First-principles data

HSE06-D3//r2SCAN+rVV10 predicts that imidazole adsorbed on Si0.5Ge0.5(100)-(2×1), with one H on each dimer atom (intact molecule, surface coverage 0.82 nm^-2) (remark: not checked against measurements; one random arrangement of the alloy) has a binding energy to the surface (negative if bound) of -0.40 eV. LAK on r2SCAN geometries gives an In atom (neighbours O at 2.02, 2.03, 2.04 and 2.06 Å; nearest metal In at 3.14 Å; 2.27 Å from the defect) at an O vacancy (charge +2; the missing O was bonded to 2 In, 1 Ga and 1 Zn; nearest metals In at 2.3 Å, Zn at 2.5 Å, In at 3.0 Å, Ga at 3.3 Å and Ga at 3.4 Å) in amorphous InGaZnO4 (cooled at 270 K/ps) (remark: such values missed their lab check, which had only other elements; a learned potential made the glass; includes a lasting rearrangement of the glass; the sign means little, as η is near 1) a ¹¹⁵In NMR quadrupolar coupling parameter C_Q of 302 MHz and a η_Q of 0.92. transition-state theory on optB88-vdW//r2SCAN+rVV10 predicts that the reaction [C5H6O2]H* + Ru(dmpd)2 → [C5H6O2]Ru(dmpd)* + Hdmpd (Ru(dmpd)2 = bis(2,4-dimethylpentadienyl)ruthenium) at a full inhibitor layer of acetylacetone (enol) (bound by Hacac → C5H7O2* + ½ H2; 2.5 per nm²) on clean (0001) facet of Ru (surface cell area 1.57 nm², p = 10 Pa) (remark: not checked against measurements; with estimated vibrations) has a log10(r_net / s⁻¹) per site at 150 °C, competing reactions neglected of -10.7, a log10(r_net / s⁻¹) per site at 250 °C, competing reactions neglected of -9.2 and a log10(r_net / s⁻¹) per site at 350 °C, competing reactions neglected of -8.1. HSE06 gives the oxygen-oxygen pair (O_i–O_N) in beta-Si3N4 (charge 0, spin 1/2, on the N site with 3 Si at a mean 1.73 Å, about Cs symmetry, nucleus: N with 3 Si at 1.77 Å, 2.22 Å from the atom with the most spin) a site-projected net spin of p character (PAW sphere) of 0.203 electrons. r2SCAN gives a ruthenium interstitial in Pb2ZrTiO6 (R3m) (remark: this charge state isn't settled) a distance between Ru and its nearest neighbor O in the +6 charge state of 1.87 Å, a distance between Ru and its nearest neighbor O in the +5 charge state of 1.92 Å, a distance between Ru and its nearest neighbor O in the +4 charge state of 1.92 Å, a distance between Ru and its nearest neighbor O in the +2 charge state of 2.12 Å, a distance between Ru and its nearest neighbor O in the +1 charge state of 2.13 Å and a distance between Ru and its nearest neighbor O in the 0 charge state of 2.12 Å. r2SCAN+rVV10 predicts that GaN(0001), with OH on three in four of the top Ga atoms and H2O on the rest, after replacing 5.7 OH per nm² by Cl (1.05 nm² cell) (remark: a rebuilt layer, which a real surface needn't reach; the polar slab has an unscreened field; the starting surface has a lower form) has a number of back bonds broken in the simulation cell of 3. r2SCAN+rVV10 with PBEsol's Born charges and ε∞ predicts that the perovskite polymorph of CdHfO3 (sp. gr. R3c, zero-stress lattice held fixed, one domain at 0 K, pseudocubic a, b, c from shortest to longest) (remark: not checked against measurements) has a dielectric constant along c between fields of ±1 MV/cm of 24.3, an electric polarisation induced by a 1 MV/cm field in the less polarisable sense of the c axis of 2.03 μC/cm², a stored energy density at 1 MV/cm along c (stiffer field polarity) of 0.97 J/cm³, a dielectric polarization induced by a c-axis bias of 1 MV/cm of the softer polarity of 2.10 μC/cm² and a capacitive energy density at a c-axis field of 1 MV/cm (dielectrically softer polarity) of 1.08 J/cm³. r2SCAN on r2SCAN+rVV10 geometries gives a surface Rh atom (bonded to 9 Rh, and to Si of the adsorbate; level with the adsorbate-free surface's top heavy atom; one of 2 alike) beside reacted SiBr4 (split into BrSi (on Rh) and 3 × Br (on Rh)) on bare Rh(111) (coverage 1.01 per nm²) (remark: other products may be lower) a Bader effective charge of rhodium in the ground state of -0.36 e, a Bader atomic charge q(Rh) in the core-hole final state, hole charge counted of -0.41 e and a range of initial-state Rh 3d5/2 core-level shifts among like atoms (max − min) of 0.06 eV.